Simulation summary

Formula; Symmetry; Case; Theory; Remark; Result
PbZrO3; Amm2; -0.75% uniaxial strain along [001]; HSE06 hybrid DFT; -; theoretical band gap 3.69 eV
ordered PbSn2Se2.5Te0.5; P3m1, #156; -; r2SCAN meta-GGA; doubtful: the gap is so narrow that the bands may be inverted; harmonic mean of the directional hole effective masses 0.147 mₑ
CaAu2GeS2Se2; P21212, #18; -; r2SCAN meta-GGA; -; harmonic mean of the directional hole effective masses 0.623 mₑ
Ag2ZnSiSe2Te2; C2, #5; +2% uniaxial strain along [100], other dimensions held; DFT (PBEsol); -; "strain energy E_s 2.188 meV per atom; σ_uniaxial (tensile > 0) 1.531 GPa"
β-cristobalite SiO2; I-42d; +2.25% shear strain between [100] and [001]; GLLB-SC; doubtful; harmonic mean of the directional hole effective masses 2.812 mₑ
ordered Ba0.5Ca0.5Mg2Sb2; Cmme, #67; -; PET-MAD-S 1.6 (machine-learned potential); -; atomic volume 29.4 Å3/atom
LuTaN2O; P21/c, #14; on the lattice of LaTaN2O; DFT (PBEsol); -; "mean NN distance 2.096 angstrom; average distance from the Lu site to its 7 nearest neighbors 2.517 angstrom"
In2Al4As5Sb; P3m1; -; r2SCAN meta-GGA; -; atomic volume 25.7 Å3/atom
CoPt6Al; P4/mmm, #123; -; r2SCAN meta-GGA; -; "unit-cell parameter a 3.878 angstrom; c 7.788 angstrom; density 17.82 g/cm³; mean NN distance 2.742 angstrom"
CdSn4Se5; I4/m, #87; -; r2SCAN meta-GGA; -; min. optical phonon freq. at Γ (imag. as negative) -44.14 cm-1
Hf2NbSnS8; P2/m, #10; -; LDA (VWN); -; density of states within about 0.4 eV of the Fermi energy 0.272 states/eV per atom
CuPS3; P42/mnm; at 1 GPa; DFT-LDA; doubtful: the result may have an error that comes from the set-up or the analysis; effective mass of electrons 1.92 mₑ
Fe2As2N3Br3; P1, #1; -; DFT (PBEsol); -; magnetization M 0.00 μB per atom
Fe7Co; R-3m; -; HSE06 hybrid DFT; -; theoretical band gap 0.00 eV
LiBa2CuAs2; P-6m2, #187; -; PET-OMAD-S (machine-learned potential); -; "G_VRH 29.70 GPa; aggregate Young's modulus Y (VRH) 73.12 GPa; c11 90.94 GPa; c12 25.30 GPa; c13 27.72 GPa; c33 67.46 GPa"
Sr2HfIrO6; C2/m, #12; -; MACE-MPA-0 (machine-learned potential); -; compression modulus 156 GPa
zircon-type YbAsO4; -; +3% uniaxial strain along [001]; MACE-MPA-0 (machine-learned potential); -; "strain energy E_s 5.545 meV per atom; σ_uniaxial (tensile > 0) 3.995 GPa"
Ti2BiSb3; Fmm2, #42; +1% biaxial strain in the (001) plane; vdW-DF; -; "density of states within about 0.2 eV of the Fermi energy 0.428 states/eV per atom; strain energy E_s 2.024 meV per atom; mean biaxial stress (tension positive) 1.278 GPa"
CaN6; Fddd, #70; -; r2SCAN meta-GGA; doubtful; harmonic mean of the directional hole effective masses 5.671 mₑ
monoclinic FeNbO4; P2/c, #13; -2% biaxial strain in the (001) plane; LDA+U; -; magnetization M 0.83 μB per atom
CuAl2-type In2Cu; I4/mcm; -; WC; doubtful: it includes the strain energy of another functional's geometry; formation energy per atom 0.01 eV atom⁻¹
CuNCO; Cm, #8; -; r²SCAN+rVV10; -; formation energy per atom -0.30 eV atom⁻¹
Ga4Al3P6As; R3m; -; HSE06 hybrid DFT; -; theoretical direct gap E_g,dir 2.511 eV
ScCoC2; Amm2, #38; -; r2SCAN meta-GGA; -; min. optical phonon freq. at Γ (imag. as negative) 216.6 cm-1